Simulation summary

Q: What does HSEsol give for Fr2HfCl6 (space group P-31m)?
A: The net magnetization is 0.00 μB per atom.

Q: What does r2SCAN+rVV10 give for Si3B2C3S2 (space group P3m1)?
A: The net magnetization is 0.00 μB per atom.

Task: estimate the r2SCAN+rVV10 result for ZnBe2Se3 (space group Cmc21).
Answer: net magnetization 0.00 μB per atom

Q: What does r2SCAN+U give for Na2La2V3O10 (space group I4/mmm)?
A: The net magnetization is 0.00 μB per atom.

Task: estimate the r²SCAN result for Ba2CuUO6 (space group I4/m).
Answer: net magnetization 0.00 μB per atom

Q: What does r²SCAN give for LiYMn2S4 (space group P2/m)?
A: The net magnetization is 0.00 μB per atom.

Q: What does r²SCAN give for TiBe (space group Cmcm)?
A: The net magnetization is 0.32 μB per atom.

Task: estimate the PBE result for Rh5Sn3 (space group P63/mcm).
Answer: net magnetization 0.00 μB per atom

Q: What does r2SCAN+rVV10 give for Ca3Bi6Te2Cl8 (space group R-3m)?
A: The net magnetization is 0.00 μB per atom.

Task: estimate the HSE06 result for K2As (space group P42/mnm).
Answer: net magnetization 0.00 μB per atom

Task: estimate the PBE result for FeCo2Zn (space group Fm-3m).
Answer: net magnetization 1.23 μB per atom

Task: estimate the r²SCAN result for AgB5S8 (space group Imm2).
Answer: net magnetization 0.00 μB per atom

Task: estimate the r2SCAN+rVV10 result for ordered YBr0.5Cl2.5 (space group P21/m).
Answer: net magnetization 0.00 μB per atom

Q: What does r2SCAN+U+rVV10 give for chromium orthovanadate (space group Cc)?
A: The net magnetization is 0.50 μB per atom.

Q: What does r²SCAN give for Ti4MoAl4 (space group P4/mmm)?
A: The net magnetization is 0.00 μB per atom.

Q: What does PBE give for BaRu5P3 (space group Cmcm)?
A: The net magnetization is 0.00 μB per atom.